Calculated properties

the first intermediate in the aqueous cleavage of the Si-Sb bond of SiF3-SbH2 (a cluster model of antimony-doped silicon) by water, 3 further explicit waters, in pure water, associative path; at this point: adduct / ωB97M-V/SMD//B3LYP-D4 / WBI of the Si–Sb bond to the leaving group 0.89 / IAO charge on the central Si atom 1.64 e / net atomic charge of the leaving Sb from IAO population analysis 0.10 e / Si–O Wiberg index for the newly created bond 0.66